First-principles data

crystal & space group & method & density of states within about 0.2 eV of the Fermi level [states/eV per atom] \\
\hline
Zn2Pt3Ti2 & R-3m, #166 & DFT (LDA) & 0.596 \\